1. Ce3In in Pm-3m, cubic, dilute limit of Mn doping: r²SCAN (remark: it replaces In) heat of solution at saturation 0.45 eV, change of volume -6.4 Å³ per solute atom, solute moment -4.5 μB
2. SrCa4O5 in C2/m, interstitial O, in the growth that favours it most: r²SCAN with HSE06 band edges formation energy with Fermi level at valence band top (charge +1) 1.60 eV, formation energy with Fermi level at valence band top (charge 0) 1.99 eV, formation energy with Fermi level at valence band top (charge -1) 5.33 eV, formation energy with Fermi level at valence band top (charge -2) 8.39 eV
3. wurtzite AlSb in P6_3mc, Sm at the Al position, optimal growth conditions for forming the defect: r²SCAN+rVV10 with HSE06 band edges formation energy with Fermi level at valence band top (charge +2) 3.03 eV, formation energy with Fermi level at valence band top (charge +1) 2.56 eV, formation energy with Fermi level at valence band top (charge 0) 2.38 eV, formation energy with Fermi level at valence band top (charge -1) 3.88 eV, formation energy with Fermi level at valence band top (charge -2) 5.79 eV, formation energy with Fermi level at valence band top (charge -3) 8.08 eV
4. Nb3Si0.5Ga1.5 in P4/mbm, random alloy: r²SCAN mean nearest neighbour distances (Nb–Si) 2.66 Å, mean nearest neighbour distances (Nb–Ga) 2.70 Å, mean nearest neighbour distances (Si–Si) 2.44 Å, mean nearest neighbour distances (Si–Ga) 2.44 Å, mean nearest neighbour distances (Ga–Ga) 2.45 Å
5. TiAl3-type HfGa3, (101) facet, a half layer of Ga termination above Ga and Hf: r²SCAN surface energy 1.32 J/m2
6. MgAl2Se4 in R-3m, rhombohedral, Al-on-Se antisite (Al_Se), on the 6c site with fractional coordinates (0, 0, 0.12): r²SCAN+rVV10 with HSE06 band edges (remark: further charges may be stable) zero phonon line (electron capture at charge +2) 1.13 eV, relaxation energy (electron capture at charge +2) 0.57 eV, mean phonon energy (electron capture at charge +2) 27 meV, classical barrier to nonradiative capture (electron capture at charge +2) 0.14 eV, emission peak if radiative (electron capture at charge +2) 0.57 eV, emission width at 300 K (electron capture at charge +2) 0.42 eV
7. pyrite-type MgTe2 in Pa-3, F on Te's site, in the growth that favours it most: r²SCAN+rVV10 with HSE06 band edges formation energy with Fermi level at valence band top (charge -1) 2.70 eV
8. AuInCr4S8 in F-43m, cubic, (311) facet, a half layer of S termination above S, S and In, from the bulk band edges: HSE electron affinity 4.77 eV